Calculated properties

| Compound | Space group | System | Functional | d(B–B) (most elongated B–B bond, shear strain γ = 17.5%) [Å] | d(B–B) (most elongated B–B bond, shear strain γ = 19.9%) [Å] | d(B–B) (most elongated B–B bond, shear strain γ = 21%) [Å] | d(B–B) (most elongated B–B bond, shear strain γ = 21.9%) [Å] | d(B–B) (most elongated B–B bond, shear strain γ = 22.8%) [Å] | d(B–B) (most elongated B–B bond, shear strain γ = 24.5%) [Å] |
|---|---|---|---|---|---|---|---|---|---|
| hafnium diboride (HfB₂) | P6/mmm, No. 191 | structure type AlB₂, shear plane (101̄0), shear direction [1̄21̄0], other σij = 0 | DFT-r2SCAN | 2.063 | 2.157 | 2.205 | 2.250 | 2.307 | 2.438 |